Simulation summary

formula  case  functional  remark  result
hydroxylated monoclinic HfO₂(1̄11) surface (2.3 terminal OH/nm², 2.3 bridging OH/nm²)  I atom (bonded to Hf) of intact adsorbed HfI4, coverage 0.76 × 10¹⁴ cm⁻²  r²SCAN+rVV10  at best metastable, as a reacted form is lower; a bond of the surface opens  bond length I-Hf 2.77 Å; height above the adsorbate-free surface's top heavy atom 3.0 Å
Ru(0001)-p(2×2)-O (θ = 1/4, hcp sites)  I atom (bonded to Hf, and to 3 Ru of the surface; one of 2 alike) of intact adsorbed HfI4, coverage 0.99 × 10¹⁴ cm⁻²  r²SCAN+rVV10  partly dissociated, with a bond stretched by over 18%; a bond of the surface opens  bond length I-Hf 2.98 Å; shortest bond length I-Ru (to the surface) 2.78 Å; longest bond length I-Ru (to the surface) 2.95 Å; height above the adsorbate-free surface's top heavy atom 1.2 Å